DFT results

Co5AlCu in I4mm, (001) biaxial strain, ε = +1.6%
functional: r²SCAN
density of states within about 0.2 eV of the Fermi level: 0.604 states/eV per atom
spin polarisation near the Fermi level: -54.43 %
largest spin moment on one atom: 1.920 μB

Cu6Pd2BiSb in P-6m2
functional: LDA
remark: doubtful
density of states within about 0.2 eV of the Fermi level: 0.347 states/eV per atom

ZrSi2 in P6222
functional: r²SCAN
density of states within about 0.2 eV of the Fermi level: 0.387 states/eV per atom

Ti2ReSSe5 in Cm
functional: OFR2
density of states within about 0.2 eV of the Fermi level: 0.816 states/eV per atom

LiAg4 in Immm
functional: r²SCAN
density of states within about 0.2 eV of the Fermi level: 0.253 states/eV per atom
shear modulus (Hill average): 22.49 GPa
Young's modulus (Hill average): 61.70 GPa
Poisson's ratio (Hill average): 0.371
longitudinal speed of sound in a polycrystal: 3.563 km/s
transverse speed of sound in a polycrystal: 1.611 km/s

MgGa6Al in P4/mmm, 2.5 GPa
functional: AM05
density of states within about 0.2 eV of the Fermi level: 0.363 states/eV per atom

Ba2PdCu3Ga4 in P-4m2
functional: MS1
density of states within about 0.2 eV of the Fermi level: 0.461 states/eV per atom

Ni5Cu in P4/mmm
functional: PBEsol
density of states within about 0.2 eV of the Fermi level: 1.512 states/eV per atom
spin polarisation near the Fermi level: -74.06 %
largest spin moment on one atom: 0.630 μB